Calculated properties

trigonal CsGeSiH in P3m1 / G0W0 with spin-orbit coupling / calculated energy gap: 2.12 eV
hexagonal Ca3SbN in P63/mmc / r2SCAN meta-GGA / lightest principal electron mass: 0.41 m_0 / m*_e along the heaviest axis: 0.49 m_0 / conduction-band density of states effective mass: 0.66 m_0 / vertical energy gap from the conduction band edge to the next band up: 0.00 eV / minimum energy separation to the next conduction band for states near the CBM: 0.00 eV / splitting between the spin-up and spin-down conduction band minima: 0.00 eV